Task: estimate the r2SCAN result for K₃PaU₂O₉ (space group P3̄m1, no. 164).
Answer: electron density of states mass 21 m_e, effective density of conduction states at 300 K 2.4e+21 per cm³, distance to the next conduction band of its spin 0.00 eV, hole density of states mass 40 m_e, effective density of valence states at 300 K 6.3e+21 per cm³ and distance to the next valence band of its spin 1.68 eV